DFT results

Task: estimate the DFT (PBEsol) result for tetragonal Mg3La4Ge [P4/mmm].
Answer: volume 28.7 Å³ per atom

Task: estimate the HISS+SOC result for the (100) tetragonal K2NaSbO4 surface [I-4] (15.3 Å slab) (remark: doubtful: it includes the strain energy of another functional's geometry).
Answer: surface energy 0.33 J/m²

Q: What does DFT (r2SCAN) give for the neutral point defect V_Pb (11-fold site) in orthorhombic Pb4F7I [Cmcm] (24-site supercell, all Δμ = 0 relative to the elemental phases) (remark: doubtful: the cell's symmetry or starting geometry may have kept it from a lower structure)?
A: The formation energy is 5.85 eV.

Q: What does r2SCAN+SOC give for the point defect In_Sn in cubic Rh3Sn [Pm-3m] (1/8 substitution)?
A: The substitution energy is 0.31 eV.

Q: What does HISS give for the (100) orthorhombic Rb2AgVSe4 surface [Fddd] (5.9 Å slab)?
A: The electron affinity is 3.05 eV.

Task: estimate the AM05 result for cubic BaSrHg4 [F-43m] (remark: doubtful: it includes the strain energy of another functional's geometry).
Answer: formation energy -0.42 eV per atom

Q: What does PET-OMat-S (machine-learned potential) give for cubic ZrRuCoGa [F-43m]?
A: The longitudinal speed of sound in a polycrystal is 5.625 km/s, the transverse speed of sound in a polycrystal is 2.972 km/s and the elastic Debye temperature is 402.9 K.

Q: What does rigid-ion Morse (force field) give for Ca2SiGeO6 [Fm-3m] (remark: doubtful: the cell and its end members may not have kept one structure)?
A: The energy of mixing from CaSiO3 and CaGeO3 in the Pm-3m structure is 1.750 meV/atom.

Q: What does rev-vdW-DF2 give for the (100) surface of YPd2Sn2 [P4/nmm] (8.8 Å film)?
A: The density of states within about 0.2 eV of the Fermi level is 0.574 states/eV per atom.

Q: What does DFT-LDA give for the point defect Sn_Ge in orthorhombic MgAg2GeS4 [Pmn2_1] (1/4 substitution) (remark: doubtful: it includes the strain energy of another functional's geometry)?
A: The substitution energy is 0.01 eV.

Q: What does DFT (r2SCAN) give for the (10-10) surface of Y2Pt4InGa [P-3m1] (11.5 Å film)?
A: The work function is 3.71 eV.

Task: estimate the DFT (PBEsol) result for orthorhombic Ti5NbIr6 [Immm].
Answer: formation energy -0.84 eV per atom